DFT results

| Crystal | Symmetry | Method | net spin moment [μB per atom] |
|---|---|---|---|
| Mg3Te2Br2 | P-3m1 | r²SCAN+rVV10 | 0.00 |
| BiMgVO5 | P21/c | HSE06 | 0.00 |